{"formula": "the aqueous cleavage of the Zr-N bond of Zr(OH)3-NH2 (a cluster model of the oxidised surface of a nitride of Zr) by H3PO4", "case": "3 further explicit waters, etchant at 1 mol/L, a path on which the metal first binds the new group", "xc": "PBE0-D3(BJ)/SMD//B3LYP-D4", "remark": "this method missed its lab check; the change with temperature is unreliable; the metal has fewer neighbors than in many solids, so may react far more easily than its film; the metal may hold too few waters; ωB97M-V's barriers on metals are below measured ones", "log10 of the per-bond transition state theory rate in s⁻¹ at 80 °C in 1 M etchant": 6.2, "log10 of the per-bond transition state theory rate in s⁻¹ at 160 °C in 1 M etchant": 7.2}
{"formula": "reactant complex of the gas-phase insertion Si(CH3)3(N(CH3)2) + SiH2 → CH3N(CH3)Si(CH3)2SiH2CH3", "case": "2S+1 = 1", "xc": "r2SCAN-D4//ωB97X-D3(BJ)", "remark": "not checked against measurements", "enthalpy relative to the separated reactants at 298 K [kJ mol⁻¹]": -142.3}
{"formula": "La₆Pd₁₃Zn₄", "sg": "Im-3m, cubic", "case": "after r2SCAN structural relaxation", "xc": "r2SCAN with spin–orbit coupling", "average Fermi velocity [×10⁵ m/s]": 3.80}
{"formula": "reaction RuO(dmpd)* → RuO* + dmpd* on Ru(0001)", "case": "dmpd: 2,4-dimethylpentadienyl", "xc": "RPBE//rev-vdW-DF2", "remark": "the barrier may be far too high, as the path may not begin at the reactant's lowest pose; an earlier saddle may be higher", "activation barrier relative to the adsorbed reactant [eV]": 1.16}